GaInZn2Ag2S6 (space group P1, #1) by GGA-PBEsol (remark: doubtful: it relaxed to a cell whose proportions differ from the given one's by over 8%) => volume 21 Å^3/atom
Fe13Ge3 (space group Pm-3m, #221), Mo_Fe center (site 1 of 4), substitution level 1/26 by WC => N(E) within ~0.4 eV of EF 0.941 states/eV per atom, electron spin polarization in an energy window around EF 11.49 %, net spin magnetic moment per cell 42.59 μB, maximum site-projected spin moment 2.437 μB
trigonal lithium metaniobate, Rh_Li center, substitution level 1/14 by GGA-PBEsol => net spin magnetic moment per cell 2 μB, maximum site-projected spin moment 1.297 μB
Mg2ZnWO6 (space group R3), Au substituting for Mg (site 2 of 2), 1 in 8 by HSE06 hybrid DFT (remark: doubtful: it includes the strain energy of another functional's geometry) => substitution energy 8.4 eV
zinc germanium dinitride (ZnGeN2) (space group R3m, #160), (11-20) facet, 4.8 Å thick layer by HSE06 hybrid DFT => ionisation energy 6.3 eV
TiCr2Ag2Se6 (space group P-31m, #162), (10-11) facet, 8.3 Å thick layer by GGA-PBEsol => maximum site-projected spin moment 2.790 μB
NiPtFe4 (space group Pmmm, #47), (110) facet, 4.2 Å thick layer by DFT-LDA => WF 4.9 eV
SnNbS2Se2 (space group P-3m1, #164), neutral S_Se center, 24-atom cell, μi = μi(pure element) by r2SCAN+D3(BJ)+SOC => energy of formation -0.4 eV
U2SbN2 (space group I4/mmm, #139), (100) facet, 5.7 Å thick layer by GGA-PBEsol => net magnetization 0.7 μB/atom
AuYCaGe (space group F-43m, #216) by GGA-PBEsol (remark: without LO-TO splitting) => highest phonon wavenumber at q = 0 (without LO–TO splitting) 198 1/cm
TaZrHf2S8 (space group Cm, #8), Se_S center (site 6 of 8), substitution level 1/16 by rVV10 => N(E) within ~0.4 eV of EF 0.304 states/eV per atom
Na2PdCl6 (space group R-3), sheet, 1 layer by HSE06+D3 => calculated minimum vertical band gap 3.225 eV
Pt3CuAu2La2 (space group Cm, #8) by PET-MAD-S 1.6 (machine-learned potential) => transverse sound velocity vt of the polycrystalline aggregate 1.400 km s⁻¹, Debye temperature from elastic wave velocities 172.1 K
LaO2 (space group Immm), (100) surface, 11.1 Å film by HSE06 hybrid DFT => calculated energy band gap 2.5 eV
CuMgBa (space group P4/nmm, #129), (100) facet, 6.5 Å thick layer by DFT-LDA (remark: doubtful: it includes the strain energy of another functional's geometry) => surface formation energy 0.8 J/m^2
Cu6Ba2P3 (space group P-62m, #189), (10-10) facet, 20.0 Å thick layer by BEEF-vdW (remark: doubtful: it includes the strain energy of another functional's geometry) => surface formation energy 0.7 J/m^2
TlCsTe (space group P3m1, #156), (11-20) facet, 14.9 Å thick layer by TASK => EA 0.8 eV
ReTl2Cl6 (space group Fm-3m, #225), Zn_Tl center, substitution level 1/8 by MACE-MPA-0 (machine-learned potential) (remark: not the ground state; doubtful: the cell's symmetry or starting geometry may have kept it from a lower structure) => substitution energy 2.3 eV
In5AlRh2Y6Ge4 (space group Amm2, #38) by GAM (remark: doubtful: it includes the strain energy of another functional's geometry) => enthalpy of mixing ΔH_mix from the P-62m end members Y3RhAl3Ge2 and Y3RhIn3Ge2 6.825 meV atom⁻¹
Sn2AsTe (space group R3m, #160), (11-20) facet, 4.1 Å thick layer by HSE06 hybrid DFT => WF 4.8 eV
PdNiIn2Bi (space group P3m1) by r2SCAN+rVV10 => N(E) within ~0.2 eV of EF 0.468 states/eV per atom
Zn2SiF8 (space group C2/m, #12), (001) facet, 8.5 Å thick layer by r2SCAN+D3(BJ) => EA 3.3 eV
Ir4InY3O14 (space group R-3m, #166) by SevenNet-l3i5 (machine-learned potential) => transverse sound velocity vt of the polycrystalline aggregate 3.007 km s⁻¹, Debye temperature from elastic wave velocities 436.0 K
Zr2AgSe4 (space group I41/amd), Sb substituting for Ag, 1 in 4 by MS-PBEl => N(E) within ~0.4 eV of EF 0.556 states/eV per atom